[PBEsol] NiAsS in Pmn2_1, #31 (remark: without LO-TO splitting): highest optical phonon frequency at Γ = 352 cm-1
[PET-OMat-S (machine-learned potential)] Co3Ag2Cu in C2/m: volume per atom = 13.5 Å³/atom
[AM05] LaAgAl6 in P4/mmm: density of states N(E) averaged over approximately E_F ± 0.2 eV = 0.276 states/eV per atom
[r²SCAN+rVV10] TaNbS2Se2 in P3m1, #156: density of states N(E) averaged over approximately E_F ± 0.2 eV = 0.838 states/eV per atom
[HSE06] Ba2LaRuO6 in P-1, #2, biaxially strained by +0.5% in the (100) plane (remark: not the ground state): maximum first-shell bond length around barium = 3.311 Å, lattice strain Δd/d_0 of the (100) planes = -0.529 %
[PBEsol] ZnPt2Si2 in C2/m, #12: longitudinal wave speed c_L in a polycrystal = 4.760 km/s, isotropic aggregate V_S = 2.382 km/s, elastic-constant Debye temperature T_D = 316.6 K
[vdW-DF3-opt2] CrB-type YSi, biaxially strained by +3% in the (100) plane: density of states N(E) averaged over approximately E_F ± 0.2 eV = 0.602 states/eV per atom, avg. Fermi velocity v_F = 3.982 10⁵ m/s, strain energy per atom = 20.51 meV atom⁻¹, average in-plane normal stress (+ tensile, − compressive) = 4.793 GPa
[HSE06] K2LaAgI6 in P-3m1, #164 (remark: doubtful): harmonic average of the effective mass of holes over crystal directions = 1.255 m0
[r2SCAN] Ga8PAs3Sb4 in R3m, on the lattice of Al8PAs3Sb4: calculated E_g = 0.00 eV
[PET-MAD-S 1.6 (machine-learned potential)] WAlN2 in P3m1, #156: polycrystalline shear modulus in the Voigt-Reuss-Hill approximation = 134.2 GPa, VRH-averaged elastic modulus E = 340.2 GPa, single-crystal elastic constant C11 = 415.9 GPa, single-crystal elastic constant C12 = 149.8 GPa, single-crystal elastic constant C13 = 119.9 GPa, single-crystal elastic constant C33 = 608.9 GPa
[RPA@r²SCAN] LiF3 in R-3m, #166: formation energy = -1.21 eV per atom
[SOGGA] Ba4Ra2As3I3 in P-1, #2 (remark: doubtful): harmonic average of the effective mass of holes over crystal directions = 1.207 m0
[PET-OMat-S (machine-learned potential)] InGa2Al2P5 in I-4m2: lowest zone-center optical phonon frequency (negative if imaginary) = 65.73 cm-1, Tr(κ_L)/3 at 300 K = 28.37 W/mK, κ_ph(300 K) perpendicular to the c axis = 34.56 W/mK, mean κ_lat of the monoisotopic crystal at T = 300 K = 28.96 W/mK
[r2SCAN] LiLuC2O6 in R-3, #148, uniaxial strain ε = +1.6% along [0001]: mean strain normal to the load axis = -0.235 %
[r2SCAN] Sb4Al3PAs6 in R3m, #160: calculated density = 4.103 g/cm3, average nearest-neighbor distance ⟨d_NN⟩ = 2.533 Å, unit-cell edge length a = 3.947 Å, lattice parameter c = 94.35 Å, average distance from the Sb site to its 4 nearest neighbors = 3.010 Å
[LDA] ordered Cd0.6Mg0.4S in R3m, #160: volume per atom = 23.6 Å³/atom
[PET-OMAD-S (machine-learned potential)] hexagonal Al4SiC4, biaxially strained by -1.5% in the (0001) plane: lowest zone-center optical phonon frequency (negative if imaginary) = 78.96 cm-1
[AM05] MgAs2O6 in P-31m, #162 (remark: without LO-TO splitting): highest optical phonon frequency at Γ = 727 cm-1
[TM] AlZr in P-3m1, #164: density of states N(E) averaged over approximately E_F ± 0.2 eV = 0.691 states/eV per atom, avg. Fermi velocity v_F = 4.334 10⁵ m/s
[r2SCAN] Co4N in Pm-3m, +1.6% biaxial strain in the (001) plane: lowest zone-center optical phonon frequency (negative if imaginary) = 120.1 cm-1
[r2SCAN] CaMnSe2O8 in C2/m, #12, in the unit cell of CaMnS2O8: largest local magnetic moment (spin contribution) = 4.330 μ_B
[r2SCAN] NbAgCo3Ni in R3m, #160: net magnetic moment μ = 0.70 μB per atom
[PBEsol] Lu2YAlO6 in R-3, #148: directionally averaged long-wavelength refractive index = 2.053, Δn (n_e − n_o) = -0.159
[r2SCAN] Li2Ga2S3Se in C2, #5, under +2.25% shear between [001] and [010]: calculated E_g = 3.35 eV
[HSE06] zinc-blende BeSe in F-43m: calculated E_g = 3.50 eV; vs experimental value: band gap = 4.0 eV
[HSE06] PtPd2 in P-3m1, #164: density of states N(E) averaged over approximately E_F ± 0.2 eV = 1.268 states/eV per atom, avg. Fermi velocity v_F = 3.991 10⁵ m/s
[r2SCAN] B2CTe in I-42d, #122: elastic-constant Debye temperature T_D = 735.9 K
[rev-vdW-DF2] MgInBr3 in Pm-3m, #221: calculated E_g = 2.85 eV
[LDA] Lu2Si2S7 in C2/m (remark: doubtful: it includes the strain energy of another functional's geometry): formation energy = -1.22 eV per atom
[PBEsol] HfTi2IrAu2Al3 in Amm2 (remark: without LO-TO splitting): highest optical phonon frequency at Γ = 391 cm-1
[LDA] MgIn2 in R32: formation energy = -0.05 eV per atom
[PBEsol] BeHg3S2Se2 in Fmm2, #42: volume per atom = 23.5 Å³/atom